Simulation summary

With DFT (PBEsol), we obtain for TlMgAlI2Br4 [C2] a formation energy of -1.18 eV per atom.
Calculations on Y2Ge2O7 [P2_1/m] with SOGGA11 (remark: doubtful: it includes the strain energy of another functional's geometry) yield a formation energy of -2.27 eV per atom.
Calculations on ordered In0.25Ga0.5Al0.25Sb [R3m] with DFT (PBEsol) yield a formation energy of -0.09 eV per atom.
Calculations on LiICl2 [P6_3/mmc] with WC yield a formation energy of -1.16 eV per atom.
With DFT (PBEsol), we obtain for K2SnF6 [P-31m] a formation energy of -2.74 eV per atom.
With r²SCAN+D3(BJ)-ATM, we obtain for Ca2NbN3 [C2/c] a formation energy of -1.44 eV per atom.
With DFT-LDA, we obtain for CuAuZnGeS4 [I-4] a formation energy of -0.45 eV per atom.
Calculations on BaCu2Sn2 [C2/m] with SG4 yield a formation energy of -0.41 eV per atom.
Calculations on LaNiBi [F-43m] with DFT-LDA yield a formation energy of -0.65 eV per atom.
With HSE06 hybrid DFT, we obtain for HfAg2 [P4/nmm] a formation energy of -0.05 eV per atom.
With LAK, we obtain for VAlC2 [P3m1] a formation energy of -0.02 eV per atom.
With DFT-LDA, we obtain for Ga4AlP3As2 [Imm2] a formation energy of -0.41 eV per atom.
Calculations on K4InI4Br [Cm] with r2SCAN meta-GGA yield a formation energy of -1.63 eV per atom.
Calculations on La2ZnCu3 [Pmm2] with r2SCAN meta-GGA yield a formation energy of -0.24 eV per atom.
Calculations on ordered Sr3Sn0.5Ge0.5O [Fm-3m] with DFT (PBEsol) yield a formation energy of -1.53 eV per atom.
With AM05, we obtain for NbMnPt2 [I4/mmm] (remark: not the ground state; doubtful: it includes the strain energy of another functional's geometry) a formation energy of -0.52 eV per atom.
With HSE06 hybrid DFT, we obtain for Ag4Si [I-42m] a formation energy of 0.09 eV per atom.
With HSE06 hybrid DFT, we obtain for Ti6SeO5 [P-62m] a formation energy of -2.12 eV per atom.
Calculations on Zr2SbS [R3m] with MACE-MPA-0 (machine-learned potential) yield a formation energy of -1.09 eV per atom.
With DFT-LDA, we obtain for RbTaOI4 [C2] (remark: doubtful) a formation energy of -1.60 eV per atom.
With SevenNet-l3i5 (machine-learned potential), we obtain for Li2Ba2SbBi [P-6m2] a formation energy of -0.89 eV per atom.
With vdW-DF3-opt2, we obtain for ordered Hf0.5Zr0.5SeTe [P3m1] a formation energy of -1.14 eV per atom.
Calculations on ordered InP0.25As0.75 [I-42m] with WC yield a formation energy of -0.20 eV per atom.
With rVV10, we obtain for Re3S5Se [P3m1] a formation energy of -0.30 eV per atom.